1. LiLaS2 [R-3m]: DFT-PBEsol K_0 46 GPa
2. BePb2SnTe4 [P2/m]: PET-MAD-S 1.6 (machine-learned potential) K_0 42 GPa
3. Lu4Pt4AlGa [C2/m]: MACE-MPA-0 (machine-learned potential) K_0 119 GPa
4. NbRu5Si4 [P4/mmm]: DFT-PBEsol K_0 271 GPa